At the PBEsol level, hexagonal MnCoGe (+1.6% (10-10) biaxial strain) (remark: without LO-TO splitting) shows a highest phonon wavenumber at q = 0 (without LO–TO splitting) of 300 cm⁻¹.